Calculated properties

Within r2SCAN, Co at the Σ3 (112)[1-10] symmetric tilt grain boundary in fcc Ir (one solute atom per 0.72 nm²) (remark: this method missed its lab check) is found to have an energy change on moving the solute from a substitutional site in bulk Ir to the most stable segregation site of -0.10 eV.
Within r²SCAN + one-dimensional multiphonon theory with HSE06 coupling, the (O_{N} + Hᵢ) complex in beta-Si₃N₄ (on the N site with 3 Si neighbours at a mean 1.74 Å, net spin 1 μB at charge -1 and 0 μB at charge -2, in a metastable form at charge -1) (remark: one charge is never the lowest (negative U); it has rearranged away from the named sites; the pair isn't bound at some charges; one vibration describes it poorly; other routes probably dominate; depends on where the coupling is taken; such values missed their lab check badly, and real capture can be far faster) is found to have a direct MPE hole capture cross section at room temperature (initial charge -2) of 1.3e-19 cm².
the bond-breaking step CH₃CH(CH₃)OH* → CH₃C(CH₃)OH* + H* on fluorine-precovered molybdenum (110), 10.7 F nm⁻² (1.12 nm² cell) was studied in harmonic transition-state theory on rev-vdW-DF2 (remark: this method missed its lab check on clean surfaces' barriers; the layer has a lower arrangement that the search missed; the barrier may be too high, as the path starts above the reactants' lowest state; the barrier may be too low, as DFT didn't follow the whole path; any barrier to entering the layer is left out; may be too fast, as any rise to the separated fragments isn't counted), where its common logarithm of the reaction probability per surface collision from the gas phase at 300 °C, layer blocking not included equals -4.6.
Within r2SCAN, an O atom (bonded to 1 In and 3 Ga; to 1 In and 2 Ga without the defect; 2.99 Å from the defect) at an O vacancy holding two H (charge 0; as two H on metals; the missing O was bonded to 2 In and 1 Ga; nearest metals Ga at 1.7 Å, In at 2.2 Å, In at 2.2 Å, In at 3.6 Å and Ga at 3.7 Å) in non-crystalline In-Ga oxide of metal composition In:Ga = 1:1 (remark: not checked against measurements; a learned potential made the glass; with the core hole its sign may differ) is found to have an O 1s binding energy shift without final-state effects, relative to the O average in the defect-free film of -0.07 eV and an initial-state ΔBE(O 1s) vs. the same atom without the defect of 0.10 eV.